DFT results

| Compound | Space group | System | Functional | Result |
|---|---|---|---|---|
| TaW | P4/nmm | Sc replacing Ta (ScTa), sublattice concentration 1/16 | HSE06 | ΔE<sub>sub</sub> 1.42 eV |
| NaLiZnTe<sub>2</sub> | P3m1 | - | PBEsol | harmonic mean of the directional hole effective masses 0.363 mₑ; VRH shear modulus G 14.53 GPa; Young's modulus E in the Hill approximation 37.09 GPa; Voigt-Reuss-Hill Poisson ratio ν<sub>VRH</sub> 0.276; polycrystalline P-wave velocity 3.212 km/s; transverse wave speed c<sub>T</sub> in a polycrystalline solid 1.786 km/s |